Calculated properties

W (Im-3m), under a constant hydrostatic pressure of 8 GPa, in shear on (112) along [-1-11], other stresses relaxed, stress and strain counted from the hydrostatic state
functional: r²SCAN
enthalpy per atom relative to the unsheared state at a shear strain of 19.2%: 253.3 meV atom⁻¹
enthalpy per atom relative to the unsheared state at a shear strain of 21%: 287.3 meV atom⁻¹